Calculated properties

Task: estimate the r2SCAN ΔSCF on r2SCAN+rVV10 geometries result for a surface Hf atom (bonded to 3 O and 3 F, and to N of the adsorbate; 2.6 Å below the adsorbate-free surface's top heavy atom) beside intact adsorbed HfCp(NMe2)3 on amorphous HfO$_{2}$ with 6.7 F atoms/nm² (surface concentration Γ = 0.84 nm⁻²) (remark: its lab check passed, but had no case like this; one small patch, and a learned potential made the glass; the surface is metastable, as it has a lower form; less sure for a transition metal in a compound).
Answer: core-level Hf 4f7/2 binding-energy shift (relative to the substrate's own line) 0.66 eV, initial-state part of the Hf 4f7/2 shift (relative to the substrate's own line) 0.65 eV and final-state (screening) part of the Hf 4f7/2 shift (relative to the substrate's own line) 0.01 eV